Computed values

compound  functional  remark  result
Te(10-10)/Sc2Se3(111) junction  r2SCAN+rVV10 with HSE06 band edges  -  valence offset (film less substrate) 0.84 eV; conduction offset (film less substrate) 0.00 eV
GaSb(100)/AlInAs2(001) [zincblende (100)] junction, coincidence cell 4  r2SCAN+rVV10 with dielectric-dependent hybrid r2SCAN band edges  not checked against measurements  valence offset (film less substrate) 0.91 eV; conduction offset (film less substrate) -0.11 eV
cubic CdSe(110)/CuAlTe2(110) junction  r2SCAN+rVV10 with dielectric-dependent hybrid r2SCAN band edges  -  valence offset (film less substrate) -1.15 eV
InSe(0001) [P6_3/mmc]/Bi2Se3(0001) junction  r2SCAN+rVV10 with HSE06 band edges  -  valence offset (film less substrate) 0.11 eV
RuAl2(101)/Ca3BN3(110) junction  r2SCAN+rVV10 with HSE06 band edges  -  valence offset (film less substrate) 1.27 eV; conduction offset (film less substrate) 0.57 eV
Mg4Ta2O9(0001)/LiNbO2(0001) junction  r2SCAN+rVV10 with HSE06 band edges  -  valence offset (film less substrate) -3.16 eV; conduction offset (film less substrate) 0.37 eV
BeTe(100)/InGaAs2(001) [zincblende (100)] junction, coincidence cell 4  HSE06  not checked against measurements  valence offset (film less substrate) -0.05 eV; conduction offset (film less substrate) 1.74 eV
I-42d CuAlSe2(110) on I-42d CuInS2(110), fit 2  r2SCAN+rVV10  -  valence offset (film less substrate) 0.02 eV
AlInP2(001) [zincblende (100)]/ThOSe(001) junction  r2SCAN+rVV10 with HSE06 band edges  -  valence offset (film less substrate) 0.63 eV; conduction offset (film less substrate) 1.50 eV
I-42d MgSiAs2(001) on P-4m2 AlInP2(001) [zincblende (100)], fit 3  r2SCAN+rVV10  not checked against measurements  valence offset (film less substrate) 0.35 eV; conduction offset (film less substrate) 0.00 eV
SrZrN2(10-14)/CaWO4(112) junction  r2SCAN+rVV10 with HSE06 band edges  -  valence offset (film less substrate) 3.87 eV; conduction offset (film less substrate) -0.56 eV
I-43d Bi4Ge3O12(100) on I4/mmm SrO2(001)  r2SCAN+rVV10 with HSE06 band edges  -  valence offset (film less substrate) -1.31 eV